Computed values

Task: estimate the r2SCAN molecular dynamics result for one impact of a neutral 15 eV Ar atom on p(2×2)-reconstructed Si(100) (initially bare, buckled dimers) after an uptake of 13.5 F atoms nm⁻² (incident along the normal, aimed at a point 0.1 Å from the highest atom, which is F, on a line that passes 0.10 Å from F 1.0 Å above the top and 1.01 Å from Si 0.2 Å below the top, slab at 0 K, depths below the host's highest atom, negative above it) (remark: the total energy wasn't well conserved; one trajectory, not a mean).
Answer: lattice kinetic energy of the slab at time 1.3 fs 0.00 eV, lattice kinetic energy of the slab at time 8.9 fs 0.00 eV, lattice kinetic energy of the slab at time 16.7 fs 0.12 eV, lattice kinetic energy of the slab at time 23.9 fs 2.92 eV, lattice kinetic energy of the slab at time 27.8 fs 6.81 eV and lattice kinetic energy of the slab at time 55.4 fs 9.66 eV